DFT results

r²SCAN run on NaCaCd2GeBi [P21/m] finished: density = 6.16 g/cm³, energy above competing phases = 28 meV/atom, cohesive energy = 2.35 eV/atom, states at Fermi level = 0.03 per eV per atom
r2SCAN+U run on Ni2FeSbO6 [Pna21] finished: density = 5.92 g/cm³, energy above competing phases = 52 meV/atom